First-principles data

N1 S1 Zr4 in #109 by r2SCAN+SOC -> density of states within about 0.4 eV of the Fermi level 0.491 states/eV per atom